Cs2Zn3S4 (#72), neutral vacant Cs site, periodic cell with 36 atoms | HSE06 | calculated max. energy gap near EF 3.979 eV | calculated energy separation between the highest filled and lowest empty states 0.000 eV
YScCu2Ga2 (#164) | HSE06 (remark: doubtful: it includes the strain energy of another functional's geometry) | formation enthalpy -0.58 eV per atom
HfVO4 (#12), Al atom occupying a vanadium lattice site, sublattice concentration 1/6 | r2SCAN+D3(BJ) | net magnetic moment of the simulation cell (spin only) 4 μ_B | largest local magnetic moment (spin contribution) 0.785 μ_B
MgZn5SSe5 (Cm), Li substituting for Zn (site 1 of 5), 1 in 15 | vdW-DF2 (remark: doubtful: it includes the strain energy of another functional's geometry) | substitutional energy -0.17 eV
Sb2STe2 (#6), 2D sheet, 1-layer | rVV10 | me* 0.12 mₑ
CoNi2Ga6 (10-10) surface (#164), 10.4 Å thick film | PBEsol | work function Φ 4.49 eV
B4P2AsSb (010) surface (#8), 5.0 Å thick film | HSE06 | valence band maximum below the vacuum level 5.72 eV
TiMo2Al2, thin film exposing the (100) face, ca. 10 Å thick, in the ordered crystal's own setting, outermost Al sites occupied by Co | BEEF-vdW | average DOS within approximately ±0.2 eV of the Fermi level 0.955 states/eV per atom | spin polarization near EF -11.14 % | largest local magnetic moment (spin contribution) 1.279 μ_B